DFT results

gaseous CHClBr, name: bromochloromethyl radical by ωB97X-D3(BJ) → Hirshfeld charge on the C atom -0.08 e, Hirshfeld charge on the H atom 0.07 e, Hirshfeld charge on the Cl atom 0.00 e, Hirshfeld charge on the Br atom 0.01 e, Hirshfeld spin population on the C atom 0.65, Hirshfeld spin population on the H atom 0.04
gaseous CHBrI2⁺, doublet, rearranged, cation of: bromodiiodomethane by ωB97X-D3(BJ) → Hirshfeld charge on the C atom -0.07 e, Hirshfeld charge on the H atom 0.10 e, Hirshfeld charge on the Br atom 0.13 e, Hirshfeld charge on each I atom 0.42 e, Hirshfeld spin population on the C atom 0.02, Hirshfeld spin population on the H atom 0.00
gaseous CHF2⁻, singlet, anion of: difluoromethyl radical by ωB97X-D3(BJ) → Hirshfeld charge on the C atom -0.39 e, Hirshfeld charge on the H atom -0.06 e, Hirshfeld charge on each F atom -0.28 e
gaseous CH2FI⁻, doublet, in loosely held pieces, anion of: fluoroiodomethane by ωB97X-D3(BJ) → Hirshfeld charge on the C atom -0.06 e, Hirshfeld charge on each H atom 0.04 e, Hirshfeld charge on the F atom -0.13 e, Hirshfeld charge on the I atom -0.89 e, Hirshfeld spin population on the C atom 0.77, Hirshfeld spin population on each H atom 0.05
gaseous CFBrI⁺, singlet, cation of: bromofluoroiodomethyl radical by ωB97X-D3(BJ) → Hirshfeld charge on the C atom 0.15 e, Hirshfeld charge on the F atom 0.07 e, Hirshfeld charge on the Br atom 0.33 e, Hirshfeld charge on the I atom 0.44 e
gaseous CH2Cl2⁻, doublet, in loosely held pieces, anion of: dichloromethane by ωB97X-D3(BJ) → Hirshfeld charge on the C atom -0.13 e, Hirshfeld charge on each H atom 0.04 e, least positive Hirshfeld charge on one Cl atom -0.85 e, most positive Hirshfeld charge on one Cl atom -0.10 e, Hirshfeld spin population on the C atom 0.74, lowest Hirshfeld spin population on one H atom 0.04
gaseous CCl2I, name: dichloroiodomethyl radical by ωB97X-D3(BJ) → Hirshfeld charge on the C atom -0.08 e, Hirshfeld charge on each Cl atom 0.01 e, Hirshfeld charge on the I atom 0.06 e, Hirshfeld spin population on the C atom 0.60, Hirshfeld spin population on each Cl atom 0.14, Hirshfeld spin population on the I atom 0.12
gaseous CF2BrI, name: bromodifluoroiodomethane by ωB97X-D3(BJ) → Hirshfeld charge on the C atom 0.11 e, Hirshfeld charge on each F atom -0.07 e, Hirshfeld charge on the Br atom -0.01 e, Hirshfeld charge on the I atom 0.04 e
gaseous CClBr2, name: dibromochloromethyl radical by ωB97X-D3(BJ) → Hirshfeld charge on the C atom -0.07 e, Hirshfeld charge on the Cl atom 0.01 e, Hirshfeld charge on each Br atom 0.03 e, Hirshfeld spin population on the C atom 0.60, Hirshfeld spin population on the Cl atom 0.14, Hirshfeld spin population on each Br atom 0.13
gaseous CClBrI2⁻, doublet, anion of: bromochlorodiiodomethane by ωB97X-D3(BJ) → Hirshfeld charge on the C atom -0.14 e, Hirshfeld charge on the Cl atom -0.10 e, Hirshfeld charge on the Br atom -0.12 e, least positive Hirshfeld charge on one I atom -0.52 e, most positive Hirshfeld charge on one I atom -0.12 e, Hirshfeld spin population on the C atom 0.37
gaseous CHI2⁻, singlet, anion of: diiodomethyl radical by ωB97X-D3(BJ) → Hirshfeld charge on the C atom -0.36 e, Hirshfeld charge on the H atom -0.01 e, Hirshfeld charge on each I atom -0.31 e
gaseous CBr2I2, name: dibromodiiodomethane by ωB97X-D3(BJ) → Hirshfeld charge on the C atom -0.09 e, Hirshfeld charge on each Br atom 0.00 e, Hirshfeld charge on each I atom 0.04 e
gaseous CBrI, name: bromoiodomethylene by ωB97X-D3(BJ) → Hirshfeld charge on the C atom -0.11 e, Hirshfeld charge on the Br atom 0.05 e, Hirshfeld charge on the I atom 0.06 e
gaseous CF3Br⁻, doublet, anion of: bromotrifluoromethane by ωB97X-D3(BJ) → Hirshfeld charge on the C atom 0.08 e, Hirshfeld charge on each F atom -0.14 e, Hirshfeld charge on the Br atom -0.66 e, Hirshfeld spin population on the C atom 0.51, Hirshfeld spin population on each F atom 0.06, Hirshfeld spin population on the Br atom 0.30
gaseous CClBrI⁺, singlet, cation of: bromochloroiodomethyl radical by ωB97X-D3(BJ) → Hirshfeld charge on the C atom 0.05 e, Hirshfeld charge on the Cl atom 0.25 e, Hirshfeld charge on the Br atom 0.30 e, Hirshfeld charge on the I atom 0.40 e
gaseous CHFBrI⁻, doublet, in loosely held pieces, anion of: bromofluoroiodomethane by ωB97X-D3(BJ) → Hirshfeld charge on the C atom -0.04 e, Hirshfeld charge on the H atom 0.04 e, Hirshfeld charge on the F atom -0.09 e, Hirshfeld charge on the Br atom -0.07 e, Hirshfeld charge on the I atom -0.84 e, Hirshfeld spin population on the C atom 0.69
gaseous CFBrI2⁺, doublet, rearranged, cation of: bromofluorodiiodomethane by ωB97X-D3(BJ) → Hirshfeld charge on the C atom 0.03 e, Hirshfeld charge on the F atom -0.01 e, Hirshfeld charge on the Br atom 0.15 e, Hirshfeld charge on each I atom 0.42 e, Hirshfeld spin population on the C atom 0.02, Hirshfeld spin population on the F atom 0.00
gaseous CClBr2I, name: dibromochloroiodomethane by ωB97X-D3(BJ) → Hirshfeld charge on the C atom -0.04 e, Hirshfeld charge on the Cl atom -0.01 e, Hirshfeld charge on each Br atom 0.00 e, Hirshfeld charge on the I atom 0.04 e
gaseous CHClI, name: chloroiodomethyl radical by ωB97X-D3(BJ) → Hirshfeld charge on the C atom -0.11 e, Hirshfeld charge on the H atom 0.07 e, Hirshfeld charge on the Cl atom 0.00 e, Hirshfeld charge on the I atom 0.05 e, Hirshfeld spin population on the C atom 0.65, Hirshfeld spin population on the H atom 0.04
gaseous CCl2I⁻, singlet, anion of: dichloroiodomethyl radical by ωB97X-D3(BJ) → Hirshfeld charge on the C atom -0.24 e, Hirshfeld charge on each Cl atom -0.22 e, Hirshfeld charge on the I atom -0.31 e
gaseous CHF3⁻, doublet, in loosely held pieces, anion of: trifluoromethane by ωB97X-D3(BJ) (remark: the ion is at best metastable) → Hirshfeld charge on the C atom -0.08 e, Hirshfeld charge on the H atom 0.02 e, least positive Hirshfeld charge on one F atom -0.61 e, most positive Hirshfeld charge on one F atom -0.16 e, Hirshfeld spin population on the C atom 0.71, Hirshfeld spin population on the H atom 0.05
gaseous CHFBr⁻, singlet, anion of: bromofluoromethyl radical by ωB97X-D3(BJ) → Hirshfeld charge on the C atom -0.32 e, Hirshfeld charge on the H atom -0.03 e, Hirshfeld charge on the F atom -0.21 e, Hirshfeld charge on the Br atom -0.44 e
gaseous ClCO⁺, singlet, cation of: chloroformyl radical by ωB97X-D3(BJ) → Hirshfeld charge on the C atom 0.43 e, Hirshfeld charge on the O atom 0.08 e, Hirshfeld charge on the Cl atom 0.48 e
gaseous CCl2, name: dichloromethylene by ωB97X-D3(BJ) → Hirshfeld charge on the C atom -0.07 e, Hirshfeld charge on each Cl atom 0.03 e
gaseous CFClI2⁺, doublet, rearranged, cation of: chlorofluorodiiodomethane by ωB97X-D3(BJ) → Hirshfeld charge on the C atom 0.06 e, Hirshfeld charge on the F atom -0.01 e, Hirshfeld charge on the Cl atom 0.11 e, Hirshfeld charge on each I atom 0.42 e, Hirshfeld spin population on the C atom 0.02, Hirshfeld spin population on the F atom 0.00
gaseous CH3F⁺, doublet, cation of: fluoromethane by ωB97X-D3(BJ) → Hirshfeld charge on the C atom 0.24 e, least positive Hirshfeld charge on one H atom 0.15 e, most positive Hirshfeld charge on one H atom 0.23 e, Hirshfeld charge on the F atom 0.14 e, Hirshfeld spin population on the C atom 0.36, lowest Hirshfeld spin population on one H atom 0.01
gaseous CFCl3⁺, doublet, in loosely held pieces, cation of: trichlorofluoromethane by ωB97X-D3(BJ) → Hirshfeld charge on the C atom 0.25 e, Hirshfeld charge on the F atom 0.08 e, least positive Hirshfeld charge on one Cl atom 0.07 e, most positive Hirshfeld charge on one Cl atom 0.30 e, Hirshfeld spin population on the C atom 0.00, Hirshfeld spin population on the F atom 0.00
gaseous CBr3⁻, singlet, anion of: tribromomethyl radical by ωB97X-D3(BJ) → Hirshfeld charge on the C atom -0.24 e, Hirshfeld charge on each Br atom -0.25 e
gaseous CF3⁺, singlet, cation of: trifluoromethyl radical by ωB97X-D3(BJ) → Hirshfeld charge on the C atom 0.57 e, Hirshfeld charge on each F atom 0.14 e